compound, space group, method, result
ScYO4, Cm, HSE06+BSE, binding energy of the lowest direct exciton 1.319 eV; energy of the lowest bright exciton 4.136 eV; refractive index at 589 nm with excitons 2.143
orthorhombic Pd3In, Pmmn, r2SCAN, lowest optical phonon at the zone centre (negative if imaginary) 65.71 cm⁻¹
trigonal LiLuSeTe, P3m1, r2SCAN, volume 27 Å³ per atom
orthorhombic ZrSi3C4, Amm2, r2SCAN, hole mass (harmonic mean over directions) 1.263 m_e